Calculated properties

When the reaction Ru(EtCp)2 → C14H17Ru* + H* (by C-H scission, on the surface's metal atoms; Ru(EtCp)2 = bis(ethylcyclopentadienyl)ruthenium) at a full inhibitor layer of 1-octanethiol (bound by OctSH → C8H17S* + ½ H2; 5.6 per nm²) on pristine TiN(100) (1.78 nm² of surface per supercell) is calculated with optB88-vdW//r2SCAN+rVV10 (remark: not checked against measurements; from a constrained structure, not a true saddle), the transition-state energy relative to the separated reactants is 6.54 eV and the ETS(inhibited) − ETS(uninhibited), each at its best site is 6.33 eV.
We ran r2SCAN+rVV10 on dicarbonyl(cyclopentadienyl)cobalt adsorbed on a full inhibitor layer of (dimethylamino)trimethylsilane (bound by SiMe3(NMe2) + H* → SiC3H9* + C2H7N; 2.8 per nm²), less one molecule per cell, on a-SiO₂ with a surface OH coverage of 4.1 per nm² (1.45 nm² of surface per supercell) (remark: not checked against measurements; one patch of a glass that a learned potential made; the slab has a lower form) and found that its ΔE_ads for the molecularly adsorbed state (negative = stable) is -0.64 eV.
We ran transition-state theory on r2SCAN+rVV10 on the reaction CoCp2 → C10H9Co* + H* (by C-H scission; CoCp2 = bis(cyclopentadienyl)cobalt) at a full inhibitor layer of acetylacetone (enol) (bound by Hacac → C5H7O2* + ½ H2; 2.5 per nm²) on clean Ru(0001) surface (cell footprint 1.57 nm², gas pressure set to 10 Pa) (remark: not checked against measurements; an unconfirmed saddle; the inhibitors move aside, over an unknown barrier; with estimated vibrations) and found that its Arrhenius activation energy of the surface reaction starting from the adsorbed state at 250 °C is 0.70 eV, its log₁₀ of the Arrhenius prefactor for the surface reaction starting from the adsorbed state, in s⁻¹, at 250 °C is 11.7, its log10 of the first-order rate constant for reaction of the adsorbed species, in s⁻¹, at 250 °C is 5.0, its log10 kr (reverse reaction, kr in s⁻¹) at 250 °C is 9.5 and its log10 of the reaction probability at 250 °C is -4.0.
When (cyclopentadienyl)indium adsorbed on a-HfO₂ with a surface OH coverage of 6.7 per nm² (cell footprint 1.19 nm², gas pressure set to 10 Pa) is calculated with transition-state theory on optB88-vdW//r2SCAN+rVV10 (remark: not checked against measurements; one patch of a glass that a learned potential made), the log10 of the equilibrium fractional coverage by the intact molecule at 250 °C, ignoring reactions is -3.7.